First-principles data

At the vdW-DF-cx level, a sheet of MoO$_{3}$-II in P2$_{1}$/m, no. 11 (2 monolayers) shows an ionization potential of 8.35 eV. Experiment gives MoO3 (Pnma) an ionisation energy of 9.5 eV. At the PBE+D4 level, the (110) surface of zinc-blende CdSe in F-43m (8.6 Å film) shows an ionization potential of 5.72 eV. In experiments on CdSe (phase not stated), the ionisation energy is 6.62 eV (single crystal, (110) face, 1x1 surface). According to PBE, the beta-Ga$_{2}$O$_{3}$(100) surface in C2/m, no. 12 (6.1 Å thick) has an ionization potential of 7.06 eV. At the optB88-vdW level, the (010) surface of Zn3S2Se in Imm2 (17.3 Å film) shows an ionization potential of 5.95 eV. At the PBE+D3(BJ) level, a sheet of ordered SnS$_{1.5}$Se$_{0.5}$ in Pm, no. 6 (1-layer-thick film) (remark: doubtful) shows an ionization potential of 6.22 eV. According to PBE+D3(BJ), a sheet of PbI$_{2}$ in P6$_{3}$mc, no. 186 (2 monolayers) has an ionization potential of 6.25 eV. At the LDA level, the CuPt-ordered GaP$_{0.5}$As$_{0.5}$(11$\bar{2}$0) surface (3.9 Å thick) shows an ionization potential of 5.46 eV. According to LDA, the MgGeN$_{2}$(11$\bar{2}$0) surface in R3m, no. 160 (8.0 Å thick) has an ionization potential of 5.21 eV. At the HSE06 level, the (11-20) surface of HgZnSe2 in P3m1 (4.1 Å film) shows an ionization potential of 6.42 eV. At the revTPSS level, the ordered In$_{0.5}$Al$_{0.5}$P$_{0.5}$Sb$_{0.5}$(11$\bar{2}$0) surface in R3m, no. 160 (8.5 Å thick) shows an ionization potential of 5.12 eV. At the HSE06 level, the (0001) surface of Li3Bi in P63/mmc (8.5 Å film) shows an ionization potential of 3.38 eV. Experimentally, Li3Bi (Fm-3m) has an ionisation energy of 3.6 eV (photoemissive threshold). According to PBEsol, the ordered GaAs$_{0.8}$Sb$_{0.2}$(010) surface in Cm, no. 8 (8.2 Å thick) has an ionization potential of 4.86 eV.